Computed values

- antifluorite Na2S (Fm-3m): LDA shear modulus (Hill average) 20.15 GPa, Young's modulus (Hill average) 50.40 GPa, elastic constant C11 61.05 GPa, elastic constant C12 20.02 GPa, elastic constant C44 19.91 GPa; vs measured: C11 = 81.4 GPa (antifluorite), C12 = 33.4 GPa (antifluorite), C44 = 21.3 GPa (antifluorite)